With DD-RSH-CAM, we obtain for the palladium interstitial in zinc blende ZnS (F-43m) a distance between Pd and its nearest neighbor S in the +2 charge state of 2.45 Å, a distance between Pd and its nearest neighbor Zn in the +1 charge state of 2.55 Å and a distance between Pd and its nearest neighbor S in the 0 charge state of 2.39 Å.